An In atom (with a share of the trapped electrons; neighbours O at 2.14, 2.16 and 2.19 Å; nearest metal Zn at 2.57 Å; 2.28 Å from the defect) at an O vacancy (charge 0; the missing O was bonded to 1 In, 1 Ga and 2 Zn; nearest metals Zn at 2.1 Å, Ga at 2.2 Å, In at 2.3 Å, Zn at 2.4 Å and Zn at 3.0 Å) in underdense amorphous InGaZnO4 of density 4.75 g/cm³ was studied in HSE06 on r2SCAN geometries (remark: such values missed their lab check, which had only other elements; a learned potential made the glass), where its quadrupole coupling constant C_Q of ¹¹⁵In equals -342 MHz and its EFG tensor asymmetry equals 0.71.

Within transition-state theory on r2SCAN+rVV10, one Kr atom in amorphous-phase ZrO2 (diffusion bottleneck of a single cell, in an Zr5O5 ring, centered 1.78 Å from the closest atom of the guest-free glass, closest contact d(Kr–O) = 2.50 Å) (remark: not checked against measurements; a learned potential made the glass; bonds of the glass change; a lower path may be missing; uncertain by an order of magnitude or more; a real film may be far more permeable) is found to have a log10 P at 25 °C for that cell (dilute-gas permeability P in mol/(m·s·Pa)) of -125.0, a log10 P at 200 °C for that cell (dilute-gas permeability P in mol/(m·s·Pa)) of -84.2 and a log10 P at 400 °C for that cell (dilute-gas permeability P in mol/(m·s·Pa)) of -63.5.

Within transition-state theory on optB88-vdW//r2SCAN+rVV10, the reaction Hf(MeCp)2Me(OMe) → C14H19HfO* + H* (by C-H scission; Hf(MeCp)2Me(OMe) = methoxo(methyl)bis(methylcyclopentadienyl)hafnium) at a full inhibitor layer of aniline (bound by aniline → C6H6N* + ½ H2; 1.9 per nm²) on clean Ru(0001) (1.57 nm² surface unit cell, gas-phase pressure of 10 Pa) (remark: not checked against measurements; assumes that the H is carried off; with estimated vibrations) is found to have a log10 of the net rate per site in s⁻¹ at 150 °C, for this reaction in the absence of competing ones of 2.1, a log10 of the net rate per site in s⁻¹ at 250 °C, for this reaction in the absence of competing ones of 0.8 and a log10 of the net rate per site in s⁻¹ at 350 °C, for this reaction in the absence of competing ones of 0.0.

C on Si's site next to interstitial H in beta-Si3N4 [P63/m] (net spin 1 μB at charge 0 and 0 μB at charge -1, in a metastable form at charge -1) was studied in DFT-HSE06 (remark: one charge is never the lowest (negative U); it has rearranged away from the named sites; from an extrapolated curve; such barriers missed their lab check, and real ones can be far lower), where its classical barrier to hole trapping by the defect in charge state -1, from configuration-coordinate curves equals 1.05 eV.

An Al atom (in C2H7AlN; bonded to N and C, and to 2 O of the surface) of the adsorbed product of the step O-AlEt2* + NH3 → O-AlEt(NH2)* + C2H6 (earlier: AlEt3 monomer binds at O-H and loses Et as C2H6) on α-cristobalite SiO2(101) surface with 4.9 single silanol groups per nm² (adsorbed at an areal density of 0.61/nm²) was studied in r2SCAN ΔSCF on r2SCAN+rVV10 geometries (remark: its lab check passed, but had no case like this; its calibration, in a metal, may not carry over; the product may have lower forms), where its Al 2p3/2 BE (vs. E_vac of the adsorbate-free surface, one-point calibration to experiment) equals 79.34 eV.

Within RPBE//r2SCAN+rVV10, the etch step (*Si)SiCl3 + HCl(g) → *SiH + SiCl4(g) (HCl breaking the last Si-Si back bond; once the site has reacted with 2 HCl) on Si(100)-(2×1), with one Cl on each dimer atom (1.18 nm² cell) (remark: not checked against measurements; includes the strain of a crowded layer) is found to have a ΔE_ads before reaction (negative if bound) of 0.08 eV.

perovskite-type SrTiO3 (pseudomorphic (111) layer, equibiaxial strain -0.5%, crystal symmetry P-1, pseudocubic axis convention a ≤ b ≤ c) was studied in DFT (LDA) (remark: not checked against measurements; functionals disagree on whether it's polar; omits the quantum motion that keeps real SrTiO3 non-polar), where its polarization estimated from nominal ionic charges equals 0.0 μC/cm².

Within harmonic transition-state theory on r2SCAN+rVV10//rev-vdW-DF2, the dissociation of adsorbed SiHI3 into adsorbed SiHI2 and I on the Co/Si-terminated CoSi(100) surface (remark: the same calculation in rev-vdW-DF2 missed its lab check on barriers; the barrier may be too low, as DFT didn't follow the whole path; it probably has a faster way to split; the slab's lower magnetic state isn't used) is found to have a log10 of the reverse reaction rate per site in s⁻¹ at unit coverages and 300 °C of 3.3 and a log10 of the reaction probability per gas-surface collision at 300 °C of 0.0.

Within HSE06-D3(BJ)//r2SCAN+rVV10, the reaction O-[C3H9Si]* + Hf(NEtMe)4 → O-Hf(NEtMe)3* + [C3H9Si]NEtMe (Hf(NEtMe)4 = tetrakis(ethylmethylamido)hafnium) at a full inhibitor layer of (dimethylamino)trimethylsilane (bound by SiMe3(NMe2) + H* → SiC3H9* + C2H7N; 2.5 per nm²) on a-HfO2 slab with 6.7 surface OH per nm² (supercell area of 1.19 nm²) (remark: not checked against measurements; one patch of a glass that a learned potential made) is found to have a ΔE‡ relative to the separated reactants of 2.20 eV, an E_a from the adsorbed state of 3.28 eV, an E(adsorbed products) − E(separated reactants) of 0.18 eV and a reaction energy to the fully separated products, referenced to the separated reactants of -0.64 eV.

Within transition-state theory on rev-vdW-DF2//r2SCAN+rVV10, the reaction Si2H6(g) + H* → Si2H5* + H2(g) (exchange with a surface group; the molecule's Si atom gives one of its own H atoms to the leaving group, and takes the surface's) at a surface Ge atom next to Si on Si(001)-(2×1):H (surface supercell of 2.36 nm²) (remark: not checked against measurements) is found to have a log10 of the number of barrier crossings per second per free site from the gas at 1 Torr, 400 °C of -9.5, a log10 of the number of barrier crossings per second per free site from the gas at 1 Torr, 600 °C of -6.4, a log10 of the number of barrier crossings per second per free site from the gas at 1 Torr, 800 °C of -4.4, a log10 of the number of barrier crossings per second per free site from the gas at 1 Torr, 1000 °C of -3.0, a log10 of the surface reaction rate constant in s⁻¹, starting from the adsorbed state, at 400 °C of -1.1 and a log10 of the surface reaction rate constant in s⁻¹, starting from the adsorbed state, at 600 °C of 2.3.

Within TASK, a C dangling bond (three Si back bonds) near the interface of SiO2 with the polar faces of 4H-SiC (in the 4H-SiC, 0.9 Å away from interface 2 with SiO2, C face (000-1)) (remark: one site in one model; one charge is only metastable; the same calculation in HSE06 failed its lab check) is found to have a Fermi level above the 4H-SiC VBM at which charge states +1 and 0 have equal formation energy of -0.25 eV.

An In atom (bonded to 5 O; to 4 O without the defect; 2.76 Å from the defect) at interstitial H (charge -1; as a hydroxyl; nearest metals In at 2.4 Å, In at 2.5 Å, In at 2.8 Å, In at 2.9 Å and In at 2.9 Å) in amorphous In-Ga-Zn oxide (In:Ga:Zn = 4:1:1) was studied in HSE06 on r2SCAN geometries (remark: such values missed their lab check, which had only other elements; a learned potential made the glass; it may ionize in a larger cell; metals trap two of the electrons, and in HSE06 such forms are almost never as stable as charge +1; includes a lasting rearrangement of the glass), where its quadrupole coupling constant C_Q of ¹¹⁵In equals -137 MHz.

Gd on Al's site in α-Al2O3 [R-3c] (neutral, 1e20 defects/cm³) was studied in PBEsol (partly with r2SCAN force constants) + T-matrix and Boltzmann transport (remark: the same calculation in r2SCAN missed its lab check), where its mean phonon relaxation rate due to defect scattering at 2 THz equals 7.1 ns⁻¹, its mean phonon relaxation rate due to defect scattering at 3 THz equals 280 ns⁻¹, its mean phonon relaxation rate due to defect scattering at 4 THz equals 330 ns⁻¹, its mean phonon relaxation rate due to defect scattering at 6 THz equals 130 ns⁻¹, its mean phonon relaxation rate due to defect scattering at 8 THz equals 150 ns⁻¹ and its mean phonon relaxation rate due to defect scattering at 12 THz equals 170 ns⁻¹.

vacancy-compensated La-doped HfO2 (monoclinic, P21/c) with 12.5% La on cation sites and 3.12% vacancies on O sites (no applied stress, one SQS realization with cell contents Hf28La4O62) was studied in DFT-r2SCAN (remark: not checked against measurements), where its energy above the polar orthorhombic phase (Pca2_1) equals -18.7 meV per formula unit.

the gas-phase reaction RuO2 → RuO + O was studied in a collision-limit estimate on ωB97M-V//PBE0-D3(BJ) (remark: not checked against measurements; spin-orbit coupling is treated only roughly), where its common logarithm of an upper bound on the high-pressure-limit rate constant in s⁻¹ at 200 °C equals -39.7, its common logarithm of an upper bound on the high-pressure-limit rate constant in s⁻¹ at 300 °C equals -29.8 and its common logarithm of an upper bound on the high-pressure-limit rate constant in s⁻¹ at 400 °C equals -22.8.

Within RPBE on r2SCAN+rVV10 geometries, one Mo atom on free-standing monolayer 1H-MoS2 with a 21.8° tilt boundary of pentagons and heptagons, with Mo-Mo bonds (remark: not checked against measurements; leaving the opening costs more) is found to have an energy barrier for passing through the monolayer from the landing site of 0.67 eV.